DFT-PBEsol run on 6-atom Cu nanocluster on the CH3-capped Si(111) surface, one CH3 per top Si atom, unreacted with the surface (remark: the same calculation in r2SCAN+rVV10 missed its lab check) finished: energy of the heaped or upright form less the flat-lying form = -0.44 eV
rev-vdW-DF2 run on Co6 cluster adsorbed on monolayer WSe2, unreacted with the surface (remark: the same calculation in r2SCAN+rVV10 missed its lab check; rests on an intact structure that is metastable against reacting with the surface) finished: energy of the heaped or upright form less the flat-lying form = -1.72 eV
r2SCAN+rVV10 run on Ag_2 on NH-terminated TiN(111), NH filling every site of the next N layer, unreacted with the surface (remark: this method missed its lab check; the flat form may be barely stable, or a saddle; an idealized termination) finished: energy of the heaped or upright form less the flat-lying form = -0.30 eV
RPA@PBEsol//r2SCAN+rVV10 run on Pd4 cluster adsorbed on monolayer MoS2, unreacted with the surface (remark: not checked against measurements; its convergence wasn't tested) finished: energy of the heaped or upright form less the flat-lying form = 0.05 eV
DFT-PBEsol run on cluster of 4 copper atoms on a silanized, (101)-oriented α-cristobalite SiO2 substrate with 2.4 trimethylsilyloxy and 2.4 OH groups per square nanometre, unreacted with the surface (remark: the same calculation in r2SCAN+rVV10 missed its lab check; may include a change of the surface itself; an atom lies within the surface; the flat form isn't level) finished: energy of the heaped or upright form less the flat-lying form = -0.33 eV
rev-vdW-DF2 run on Re_6 on clean α-Al2O3(0001), unreacted with the surface (remark: the same calculation in r2SCAN+rVV10 missed its lab check; the flat form isn't level) finished: energy of the heaped or upright form less the flat-lying form = 0.61 eV
HSE06+D3(BJ)//r2SCAN+rVV10 run on Rh2 cluster adsorbed on clean MgO(100), unreacted with the surface (remark: the same calculation in r2SCAN+rVV10 missed its lab check) finished: energy of the heaped or upright form less the flat-lying form = 0.51 eV
HSE06+D3(BJ)//r2SCAN+rVV10 run on Cu4 cluster adsorbed on monolayer WS2, unreacted with the surface (remark: the same calculation in r2SCAN+rVV10 missed its lab check) finished: energy of the heaped or upright form less the flat-lying form = 0.04 eV
r2SCAN+rVV10 run on Rh5 cluster adsorbed on clean AlN(10-10), unreacted with the surface (remark: this method missed its lab check; a larger cell may hold a lower, longer shape) finished: energy of the heaped or upright form less the flat-lying form = 0.18 eV
r2SCAN+rVV10 run on Cu5/Ag(111), unreacted with the surface (remark: this method missed its lab check) finished: energy of the heaped or upright form less the flat-lying form = 0.30 eV
r2SCAN+rVV10 run on Au_2 cluster on an h-BN monolayer, unreacted with the surface (remark: this method missed its lab check) finished: energy of the heaped or upright form less the flat-lying form = -0.64 eV
DFT-PBEsol run on Au_2/c-TaN(100) (clean surface, distorted cubic substrate), unreacted with the surface (remark: the same calculation in r2SCAN+rVV10 missed its lab check; the heaped form may be barely stable, or a saddle; a soft, vacancy-free slab, unlike the real crystal) finished: energy of the heaped or upright form less the flat-lying form = 1.35 eV